Computed values

crystal, space group, method, inverse range of the screening [Å⁻¹]
AlPO4, P6422, a fit to the RPA's screening (on r2SCAN's bands), 1.35